a free pair of neutral argon and calcium atoms (head-on approach along the lowest potential curve found, at the stated c.m. energy) was studied in scalar-relativistic CCSD(T) (remark: not checked against measurements), where its r_min at 1000 eV equals 0.4675 Å and its r_min at 3000 eV equals 0.3033 Å.
an isolated pair of neutral Al and Sb atoms (lowest electronic state found, head-on collision, by centre-of-mass energy) was studied in scalar-relativistic PBE0 (remark: not checked against measurements; the basis may hold a barely bound electron too tightly), where its r_min at 3000 eV equals 0.3646 Å.
Within scalar-relativistic Hartree-Fock, an isolated neutral Ni–Ni atom pair (head-on approach along the lowest potential curve found, at the stated c.m. energy) (remark: not checked against measurements) is found to have a r_min at 3000 eV of 0.377 Å.
Within scalar-relativistic Hartree-Fock, a free pair of neutral technetium and barium atoms (head-on approach along the lowest potential curve found, at the stated c.m. energy) (remark: not checked against measurements) is found to have a r_min at 10 eV of 1.812 Å, a r_min at 30 eV of 1.529 Å, a r_min at 100 eV of 1.242 Å, a r_min at 300 eV of 0.984 Å, a r_min at 1000 eV of 0.719 Å and a r_min at 3000 eV of 0.517 Å.
Within scalar-relativistic ωB97M-V, a free pair of neutral boron and mercury atoms (head-on approach along the lowest potential curve found, at the stated c.m. energy) (remark: not checked against measurements) is found to have a r_min at 1 eV of 1.797 Å, a r_min at 3 eV of 1.609 Å, a r_min at 10 eV of 1.361 Å, a r_min at 30 eV of 1.115 Å, a r_min at 100 eV of 0.857 Å and a r_min at 300 eV of 0.644 Å.
a free pair of neutral strontium and lead atoms (head-on approach along the lowest potential curve found, at the stated c.m. energy) was studied in scalar-relativistic LDA (remark: not checked against measurements; lacks spin-orbit coupling, which matters here), where its r_min at 1 eV equals 2.337 Å, its r_min at 3 eV equals 2.157 Å, its r_min at 10 eV equals 1.868 Å, its r_min at 30 eV equals 1.576 Å and its r_min at 100 eV equals 1.254 Å.
a free pair of neutral nitrogen and lanthanum atoms (head-on approach along the lowest potential curve found, at the stated c.m. energy) was studied in scalar-relativistic MP2 (remark: not checked against measurements), where its r_min at 1000 eV equals 0.4592 Å and its r_min at 3000 eV equals 0.2969 Å.
a free pair of neutral magnesium and argon atoms (head-on approach along the lowest potential curve found, at the stated c.m. energy) was studied in scalar-relativistic CCSD(T) (remark: not checked against measurements), where its r_min at 1 eV equals 2.309 Å, its r_min at 3 eV equals 1.884 Å, its r_min at 10 eV equals 1.527 Å, its r_min at 30 eV equals 1.233 Å, its r_min at 100 eV equals 0.884 Å and its r_min at 300 eV equals 0.620 Å.